An Al atom (bonded to 1 F at 1.77 Å, 4 O at 1.94 to 2.29 Å and 1 As at 2.58 Å; bonded to the added F; 1.3 Å into the amorphous Al2O3 from the interface) at an As dangling bond (backed by one Al, one Ga and one In) with added F (charge -2; 0.1 Å into the In0.5Ga0.5As from the interface) in a stack of Al2O3 on arsenic-terminated (001) In0.5Ga0.5As was studied in HSE06 (remark: one small model of the interface; the alloy is an ordered stand-in; the passivant doesn't stay bonded at the defect; the defect has rebonded away from its first site), where its intrinsic-atomic-orbital (IAO) charge of Al (ground state) equals 1.13 e.

An Al atom (bonded to 5 O at 1.79 to 2.12 Å; bonded to the added O; 2.7 Å into the amorphous Al2O3 from the interface) at interstitial O (charge 0; 2.9 Å into the amorphous Al2O3 from the interface) in a stack of amorphous InGa3Zn2O8 with an amorphous Al2O3 overlayer was studied in HSE06 (remark: one small model of the interface; includes a wider rearrangement of the stack), where its intrinsic-atomic-orbital (IAO) charge of Al (ground state) equals 1.32 e.